Calculated properties

## pristine Ru(0001), Cl atom (in ClSi; bonded to Si) of reacted SiH3Cl (split into ClSi (on Ru) and 3 × H (on Ru)), coverage 0.99 per nm²
r2SCAN on r2SCAN+rVV10 geometries results
remark: other products may be lower
Bader charge of Cl (ground state): -0.74 e
Bader charge of Cl (with the core hole, counting its charge): -0.07 e
adsorbate's gain of Bader electrons with the core hole (which overstates the charge transfer): 0.81

## clean RuAl(110), Cl atom (bonded to Mo, and to Ru of the surface) of intact adsorbed MoO2Cl2, coverage 1.00 per nm²
r2SCAN on r2SCAN+rVV10 geometries results
remark: partly dissociated, with a bond stretched by over 18%; at best metastable, as a reacted form is lower
Bader charge of Cl (ground state): -0.52 e
Bader charge of Cl (with the core hole, counting its charge): -0.03 e
adsorbate's gain of Bader electrons with the core hole (which overstates the charge transfer): 0.67

## β-Si₃N₄(0001) slab terminated by 6.0 NH₂ and 6.0 NH per square nanometer of surface, Cl atom (bonded to Zr) of intact adsorbed ZrCl4, coverage 0.67 per nm²
r2SCAN on r2SCAN+rVV10 geometries results
remark: less sure, as electrons probably drifted into a level that the hole pulls down
Bader charge of Cl (with the core hole, counting its charge): 0.08 e
adsorbate's gain of Bader electrons with the core hole (which overstates the charge transfer): 0.18

## pristine Mo(110), Cl atom (bonded to Si) of intact adsorbed SiCl4, coverage 0.89 per nm²
r2SCAN on r2SCAN+rVV10 geometries results
remark: at best metastable, as a reacted form is lower; a charge-transfer final state, so the main line may lie higher
Bader charge of Cl (with the core hole, counting its charge): -0.12 e
adsorbate's gain of Bader electrons with the core hole (which overstates the charge transfer): 0.86